Simulation summary

At the r2SCAN with HSE06 band edges level, P_O in TiZrPb₂O₆ in R3m (on the 9b site with 1 Zr + 1 Ti + 1 Pb neighbours at a mean 2.19 Å, in the growth that favours it most, with chemical potentials relative to the elements of -3.52 eV for P and -2.49 eV for O) (remark: an unsure finite-size correction; not checked against measurements) shows a formation energy with Fermi level at valence band top (charge +7) of -8.81 eV and a formation energy with Fermi level in mid gap of 4.77 eV. At the PBEsol on r2SCAN geometries level, the Hf primary knock-on atom (PKA) in HfO₂ (monoclinic baddeleyite structure, axes a < b < c, β = 99°, bonded to 7 O, 192-atom cell at 0 K, kicked about 3° off [010], 38° from pointing at a bonded neighbour, on a line that passes 1.3 Å from the O atom 1.6 Å ahead, one trajectory after a recoil of 42.8 eV) (remark: not checked against measurements) shows an energy stored in the relaxed damage of 12.10 eV. According to r2SCAN meta-GGA, As_Zn in wurtzite ZnO in P6₃mc (net spin 0 μB at charge +3 and 1 μB at charge +2) (remark: one charge is never the lowest (negative U); such values missed their lab check) has a relaxation energy (charge +3, from the geometry of charge +2) of 1.23 eV, a Huang Rhys factor (charge +3, from the geometry of charge +2) of 24, an effective phonon energy (charge +3, along the +3/+2 configuration coordinate) of 49 meV and an effective phonon energy (charge +2, along the +3/+2 configuration coordinate) of 28 meV. According to r2SCAN+rVV10//rev-vdW-DF2, the reaction Co(acac)2* → Co(CH3C(O)CHC(CH2)O)(acac)* + H* on Si-terminated CoSi2(111) precovered with 5.4 Cl per nm² (1.49 nm² cell, acac: acetylacetonate) (remark: the same calculation in rev-vdW-DF2 missed its lab check on clean surfaces' barriers; may be bound too weakly, as this method favours another spin) has an activation barrier from the adsorbed reactant of 0.52 eV and an energy of the transition state relative to the gas-phase reactant of -1.33 eV. At the HSE06 on r2SCAN geometries level, an O atom (bonded to 1 Ga and 3 Zn; 2.71 Å from the defect) at interstitial H (charge +1; as a hydroxyl; nearest metals Zn at 2.4 Å, Zn at 2.5 Å, Zn at 2.6 Å, Zn at 2.6 Å and Ga at 2.8 Å) in amorphous Ga-Zn mixed oxide with a molar Ga-to-Zn ratio of 1:5 (remark: such values missed their lab check; a learned potential made the glass) shows a quadrupole coupling C_Q of ¹⁷O of 3.43 MHz. According to rev-vdW-DF2, an ordered monolayer of the carboxylic acid C12H25NO2 (R-COOH → RCOO* + H*, R = 11-aminoundecyl, H* on a surface anion) on TiO₂(101) (anatase, clean surface) (2.58 molecules per nm², 1 per cell) (remark: this kind of calculation missed its lab check; such changes were mostly too negative) has a change in work function on coating (the step in the vacuum level, with no band bending) of -1.32 eV. At the harmonic transition-state theory on RPBE//rev-vdW-DF2 level, the reaction WBr₅* → WBr₄* + Br* on Si-terminated tetragonal WSi₂(112) precovered with 3.2 N(CH₃)₂ per nm² (1.24 nm² cell) (remark: the barrier may be too high, as the path starts above the reactants' lowest state; the surface itself rearranges; the layer rearranges into a higher form than its reference, and a lower one may exist; may be too fast, as any rise to the separated fragments isn't counted; the reactant is unbound in this method, so this means little) shows a log10 of the forward rate constant in s⁻¹ (200 °C) of 6.1, a log10 of the forward rate constant in s⁻¹ (300 °C) of 7.3 and a log10 of the forward rate constant in s⁻¹ (400 °C) of 8.1. At the HSE06 on r2SCAN geometries level, an O atom (bonded to 3 In and 1 Zn; 2.62 Å from the defect) at interstitial H (charge -1; as H on metal; nearest metals Zn at 1.6 Å, Zn at 1.9 Å, In at 2.0 Å, Zn at 2.2 Å and In at 3.4 Å) in amorphous mixed oxide of indium, gallium and zinc in the atomic proportions 5:1:6 (remark: such values missed their lab check; a learned potential made the glass; usually not the lowest form at this charge) shows a quadrupole coupling C_Q of ¹⁷O of 3.31 MHz. According to PBE0-D4//rev-vdW-DF2, solid C12H28GeN2S2Te (SMILES CN(C)CC(C)(C)[S][Ge]1([Te-])[S]C(C)(C)C[N+]1(C)C) (molecular crystal, space group P21/c, 4 formula units per primitive cell) (remark: the same calculation in rev-vdW-DF2 missed its lab check on differences between like compounds) has a static sublimation energy (no vibrations) of 126.7 kJ/mol, a sublimation enthalpy at 298 K (estimated as the static energy minus 2RT) of 121.8 kJ/mol and a D4 dispersion part of the static sublimation energy of 123.1 kJ/mol. At the G0W0@ωB97X-D3(BJ)//ωB97X-D3(BJ) level, gaseous ZnCl2(NCMe) (name: (acetonitrile)dichlorozinc) (remark: not checked against measurements) shows a binding energy of occupied level 2 (counted from the highest, with levels of like energy grouped) of 11.0 eV, a binding energy of occupied level 3 (counted from the highest, with levels of like energy grouped) of 11.6 eV, a binding energy of occupied level 4 (counted from the highest, with levels of like energy grouped) of 12.3 eV, a binding energy of occupied level 5 (counted from the highest, with levels of like energy grouped) of 14.3 eV, a binding energy of occupied level 6 (counted from the highest, with levels of like energy grouped) of 16.0 eV and a binding energy of occupied level 7 (counted from the highest, with levels of like energy grouped) of 17.4 eV. At the HSE06 hybrid DFT level, the In_Sn–Sb_Sn complex in rutile SnO₂ (in its lowest form at each charge) (remark: the supercell may bias an open shell's anisotropy; not checked against measurements) shows a transition level above the valence band top at a hydrostatic volume change of -1.5% (+1/0) of 0.250 eV, a transition level above the valence band top at a hydrostatic volume change of +1.5% (+1/0) of 0.292 eV, a transition level above the valence band top at -2% biaxial strain in the (001) plane (+1/0) of 0.252 eV, a transition level above the valence band top at +2% biaxial strain in the (001) plane (+1/0) of 0.304 eV, a transition level above the valence band top at -1% strain under uniaxial stress along [100] (+1/0) of 0.271 eV and a transition level above the valence band top at +1% strain under uniaxial stress along [100] (+1/0) of 0.276 eV. According to HSE06 hybrid DFT, the Ca_Ga–Mn_Ga complex in wurtzite GaN in P6₃mc (charge 0, spin 3/2, about Cs symmetry, nucleus: Mn with 4 N at 1.77 to 1.93 Å, part of the defect and with the most spin) (remark: transition-metal guests' couplings missed their lab check; the orbital term is left out, and may be large) has a principal ⁵⁵Mn hyperfine value (smallest in size) of -27.9 MHz, a principal ⁵⁵Mn hyperfine value (middle in size) of -61.1 MHz, a principal ⁵⁵Mn hyperfine value (largest in size) of -171 MHz and a core-polarization part of the isotropic ⁵⁵Mn hyperfine coupling of -247 MHz. At the HSE06 on r2SCAN geometries level, a Ga atom (bonded to 5 O; 3.56 Å from the defect) at an O vacancy holding one H (charge -1; as H on metal; the missing O was bonded to 4 Ga; nearest metals Ga at 1.4 Å, Ga at 1.8 Å, Ga at 2.3 Å, Ga at 2.5 Å and Ga at 3.3 Å) in amorphous In-Ga mixed oxide with a molar In-to-Ga ratio of 1:5 (remark: such values missed their lab check; a learned potential made the glass; it may ionize in a larger cell; metals trap two of the electrons, and in HSE06 such forms are almost never as stable as charge +1; the sign means little, as η is near 1) shows a quadrupole coupling C_Q of ⁷¹Ga of -23.8 MHz. According to r2SCAN+rVV10, the CdCl₂ (top)/HfSe₂ (bottom) bilayer with antiparallel alignment and AbC BaC stacking (sites lettered from the bottom, anions in capitals, strained to a common lattice) (remark: not checked against measurements) has an energy relative to AbC AcB stacking of 7.86 meV per unit cell, an interlayer spacing between the facing atomic planes of 3.155 Å, an electrostatic potential step (vacuum above minus below) of 38.0 mV, an interlayer shear mode of rigid layers of 12.7 cm-1, an interlayer breathing mode of rigid layers of 28.8 cm-1 and an electron transfer from the lower layer to the upper of -0.85 ×10¹² cm⁻². At the HSE06 hybrid DFT level, In_Zr in monoclinic ZrO₂ in P2₁/c (charge 0, spin 1/2, about C1 symmetry, nucleus: O with 2 Zr at 2.09 to 2.13 Å and 1 O at 2.33 Å, with the most spin) (remark: a lower, rearranged state exists) shows a principal ¹⁷O hyperfine value (smallest in size) of 53.4 MHz, a principal ¹⁷O hyperfine value (middle in size) of 55.0 MHz, a principal ¹⁷O hyperfine value (largest in size) of -249 MHz and a core-polarization part of the isotropic ¹⁷O hyperfine coupling of 87.0 MHz. According to harmonic transition-state theory on optB88-vdW//rev-vdW-DF2, the reaction Ir(EtCp)(cod)* + H* → Ir(cod)* + EtCpH* on Ir(211) (EtCpH: 1-ethylcyclopentadiene, cod: 1,5-cyclooctadiene) (remark: the same calculation in rev-vdW-DF2 missed its lab check on barriers; an adsorbate's ring lies on the surface, and has nearly left its metal; the saddle is only one stage's, and another may be higher; the barrier may be far too high, as the path may not begin at the reactant's lowest pose; DFT didn't follow the whole path) has a log10 of the forward rate constant in s⁻¹ (200 °C, per site at unit coverages) of -2.1, a log10 of the forward rate constant in s⁻¹ (300 °C, per site at unit coverages) of 0.6 and a log10 of the forward rate constant in s⁻¹ (400 °C, per site at unit coverages) of 2.5.